Computed values

[PBEsol] charge-compensated Al/Ti co-doped polar orthorhombic Hf0.5Zr0.5O2 (Pca2_1) with Al on 12.5% and Ti on 6.25% of cation sites and vacancies on 3.12% of O sites, 0 GPa, Hf13Zr13Al4Ti2O62 quasirandom supercell, single configuration (remark: not checked against measurements; a more distorted form of the stress-free polar phase is lower): direction-averaged optical permittivity = 5.14
[PBEsol] tetragonal (P42/nmc) Hf0.5Zr0.5O2 with La on 12.5% of the cation sites, Ce on 6.25% of the cation sites and compensating vacancies on 3.12% of the O sites, stress-free, one quasi-random Hf13Zr13La4Ce2O62 cell (remark: not checked against measurements; the tetragonal cell is distorted, and is tetragonal only on average): direction-averaged optical permittivity = 5.44
[PBEsol] monoclinic (P21/c) ZrO2 with B on 6.25% of the cation sites and compensating vacancies on 1.56% of the O sites, stress-free, one quasi-random Zr30B2O63 cell (remark: not checked against measurements): direction-averaged optical permittivity = 5.11
[HSE06] Lu/Nb co-doped tetragonal HfO2 (P42/nmc) with 6.25% Lu and 6.25% Nb on the cation sites, 0 GPa, Hf28Lu2Nb2O64 quasirandom supercell, single configuration (remark: not checked against measurements; the tetragonal cell is distorted, and is tetragonal only on average; the cell is held, and may deform if free): direction-averaged optical permittivity = 4.47
[r2SCAN] monoclinic P21/c HfO2 with 6.25% cation-site Sc doping and 1.56% of O sites vacant for charge compensation, 0 GPa, Hf30Sc2O63 quasirandom supercell, single configuration (remark: not checked against measurements): direction-averaged optical permittivity = 4.51
[LDA] monoclinic P21/c HfO2 with 18.8% cation-site Y doping and 4.69% of O sites vacant for charge compensation, 0 GPa, Hf26Y6O61 quasirandom supercell, single configuration (remark: not checked against measurements): direction-averaged optical permittivity = 4.76
[LDA] Y/Nb co-doped tetragonal ZrO2 (P42/nmc) with 12.5% Y and 12.5% Nb on the cation sites, 0 GPa, Zr24Y4Nb4O64 quasirandom supercell, single configuration (remark: not checked against measurements): direction-averaged optical permittivity = 5.57
[PBEsol] tetragonal (P42/nmc) phase of ZrO2 with cation-site La on 12.5% of cation sites and anion-site F on 6.25% of anion sites, 0 GPa, Zr28La4O60F4 quasirandom supercell, single configuration (remark: not checked against measurements; the tetragonal cell is distorted, and is tetragonal only on average): direction-averaged optical permittivity = 5.32
[HSE06] monoclinic (P21/c) HfO2 with Ta on 12.5% of the cation sites and compensating vacancies on 3.12% of the cation sites, stress-free, one quasi-random Hf27Ta4O64 cell (remark: not checked against measurements): direction-averaged optical permittivity = 4.33
[r2SCAN] polar orthorhombic (Pca21) ZrO2 with La on 3.12% of the cation sites and F on 1.56% of the anion sites, stress-free, one quasi-random Zr31LaO63F cell (remark: not checked against measurements): direction-averaged optical permittivity = 4.99
[r²SCAN+rVV10] Zn-doped, O-deficient tetragonal ZrO2 (P42/nmc) with Zn on 6.25% of cation sites and compensating vacancies on 3.12% of O sites, 0 GPa, Zr30Zn2O62 quasirandom supercell, single configuration (remark: not checked against measurements): direction-averaged optical permittivity = 5.00
[LDA] tetragonal (P42/nmc) phase of Hf0.5Zr0.5O2 with cation-site Ta on 6.25% of cation sites and anion-site N on 3.12% of anion sites, 0 GPa, Hf15Zr15Ta2O62N2 quasirandom supercell, single configuration (remark: not checked against measurements; the cell is held, and may deform if free): direction-averaged optical permittivity = 5.57
[PBEsol] tetragonal (P42/nmc) ZrO2 with Ce on 6.25% of the cation sites, clamped to the polar phase's (001) plane at +2% biaxial strain, in its own lowest orientation, one quasi-random Zr30Ce2O64 cell (remark: not checked against measurements; the tetragonal cell is distorted, and is tetragonal only on average): direction-averaged optical permittivity = 5.38
[r²SCAN+rVV10] tetragonal (P42/nmc) Hf0.5Zr0.5O2 with Ca on 3.12% of the cation sites and compensating vacancies on 1.56% of the O sites, clamped to the polar phase's (111) plane at +1% biaxial strain, in its own lowest orientation, one quasi-random Zr16Hf15CaO63 cell (remark: not checked against measurements): direction-averaged optical permittivity = 4.85
[r2SCAN] Si-doped t-Hf0.5Zr0.5O2 (P42/nmc, 6.25% Si on cation sites), epitaxial constraint: polar phase (111), biaxial strain +1%, orientation of lowest energy for this phase, 1 SQS, Hf15Zr15Si2O64 (remark: not checked against measurements; the tetragonal cell is distorted, and is tetragonal only on average): direction-averaged optical permittivity = 4.75
[r²SCAN+rVV10] tetragonal ZrO2 in P42/nmc with Sn at 6.25% of the cation sites and uncompensated O vacancies at 3.12% of the O sites, 0 GPa, Zr30Sn2O62 quasirandom supercell, single configuration (remark: not checked against measurements): direction-averaged optical permittivity = 5.26
[LDA] Ce-doped t-Hf0.5Zr0.5O2 (P42/nmc, 12.5% Ce on cation sites), epitaxial constraint: polar phase (111), biaxial strain -2%, orientation of lowest energy for this phase, 1 SQS, Hf14Zr14Ce4O64 (remark: not checked against measurements): direction-averaged optical permittivity = 5.76
[LDA] Ga-doped, O-deficient tetragonal ZrO2 (P42/nmc) with Ga on 6.25% of cation sites and compensating vacancies on 1.56% of O sites, epitaxial constraint: polar phase (111), biaxial strain -3%, orientation of lowest energy for this phase, 1 SQS, Zr30Ga2O63 (remark: not checked against measurements): direction-averaged optical permittivity = 5.44
[LDA] monoclinic P21/c ZrO2 with 18.8% cation-site Dy doping and 4.69% of O sites vacant for charge compensation, 0 GPa, Zr26Dy6O61 quasirandom supercell, single configuration (remark: not checked against measurements): direction-averaged optical permittivity = 5.04
[HSE06] monoclinic P21/c ZrO2 doped with 9.38% Ce on the cation sites, 0 GPa, Zr29Ce3O64 quasirandom supercell, single configuration (remark: not checked against measurements): direction-averaged optical permittivity = 4.59
[HSE06] polar orthorhombic (Pca21) ZrO2 with Ca on 3.12% of the cation sites and Nb on 6.25% of the cation sites, stress-free, one quasi-random Zr29Nb2CaO64 cell (remark: not checked against measurements): direction-averaged optical permittivity = 4.72
[HSE06] monoclinic P21/c HfO2 with 9.38% cation-site Pb doping and 4.69% of O sites vacant for charge compensation, 0 GPa, Hf29Pb3O61 quasirandom supercell, single configuration (remark: not checked against measurements): direction-averaged optical permittivity = 4.46
[r2SCAN] Y,Mo-codoped polar orthorhombic ZrO2 (Pca2₁) with 12.5% Y and 6.25% Mo on the cation sites, 0 GPa, Zr26Y4Mo2O64 quasirandom supercell, single configuration (remark: not checked against measurements): direction-averaged optical permittivity = 5.06
[PBEsol] monoclinic P21/c Hf0.75Zr0.25O2 with 3.12% cation-site Ba doping and 1.56% of O sites vacant for charge compensation, 0 GPa, Hf23Zr8BaO63 quasirandom supercell, single configuration (remark: not checked against measurements): direction-averaged optical permittivity = 5.03
[HSE06] Be-doped, O-deficient tetragonal Hf0.5Zr0.5O2 (P42/nmc) with Be on 6.25% of cation sites and compensating vacancies on 3.12% of O sites, 0 GPa, Hf15Zr15Be2O62 quasirandom supercell, single configuration (remark: not checked against measurements; the tetragonal cell is distorted, and is tetragonal only on average): direction-averaged optical permittivity = 4.38
[r²SCAN+rVV10] Sr-doped, O-deficient tetragonal ZrO2 (P42/nmc) with Sr on 3.12% of cation sites and compensating vacancies on 1.56% of O sites, epitaxial constraint: polar phase (111), biaxial strain -1%, orientation of lowest energy for this phase, 1 SQS, Zr31SrO63 (remark: not checked against measurements): direction-averaged optical permittivity = 5.04
[PBEsol] tetragonal (P42/nmc) Hf0.5Zr0.5O2 with Sc on 12.5% of the cation sites and compensating vacancies on 3.12% of the O sites, clamped to the polar phase's (111) plane at 0% biaxial strain, in its own lowest orientation, one quasi-random Hf14Zr14Sc4O62 cell (remark: not checked against measurements): direction-averaged optical permittivity = 5.29
[r2SCAN] monoclinic (P21/c) ZrO2 with S on 3.12% of the anion sites, stress-free, Zr32O62S2 cell (remark: not checked against measurements): direction-averaged optical permittivity = 5.12
[r2SCAN] charge-compensated Y/Ti co-doped polar orthorhombic ZrO2 (Pca2_1) with Y on 12.5% and Ti on 6.25% of cation sites and vacancies on 3.12% of O sites, 0 GPa, Zr26Y4Ti2O62 quasirandom supercell, single configuration (remark: not checked against measurements; the polar phase is strongly distorted): direction-averaged optical permittivity = 4.94
[PBEsol] monoclinic P21/c Hf0.5Zr0.5O2 doped with 3.12% Ge on the cation sites, 0 GPa, Zr16Hf15GeO64 quasirandom supercell, single configuration (remark: not checked against measurements): direction-averaged optical permittivity = 5.13
[PBEsol] monoclinic HfO2 (P21/c) alloyed with Lu and Ta at 6.25% and 6.25% of the metal sites, respectively, 0 GPa, Hf28Lu2Ta2O64 quasirandom supercell, single configuration (remark: not checked against measurements): direction-averaged optical permittivity = 5.00
[HSE06] polar orthorhombic (Pca21) ZrO2 with Ga on 6.25% of the cation sites and Ta on 6.25% of the cation sites, stress-free, one quasi-random Zr28Ga2Ta2O64 cell (remark: not checked against measurements): direction-averaged optical permittivity = 4.68